r²SCAN+U gives Ir2WO6 (P42/mnm) a formation energy of -1.37 eV atom⁻¹.